{"compound": "TiNb2C", "space_group": "P63/mmc, hexagonal", "system": "(10-10)-oriented surface, slab thickness = 5.3 Å", "method": "DFT (PBEsol)", "work function φ [eV]": 3.78}